Computed values

Q: What does rev-vdW-DF2 give for CH3CHOH on Mo(110) precovered with 1.7 ethylbenzene molecules per nm² (1.75 nm² cell, PhEt: ethylbenzene) (remark: the search may have missed a lower arrangement of the layer)?
A: The O-H bond length within the adsorbate is 0.98 Å.